With DFT-r2SCAN, we obtain for Ti3Ag in Pm-3n (-2% biaxial strain in the (001) plane) an electronic DOS in a window of about ±0.2 eV centered on the Fermi energy of 1.091 states/eV per atom, an E_strain of 11.00 meV atom⁻¹ and a mean in-plane stress (negative in compression) of -5.455 GPa.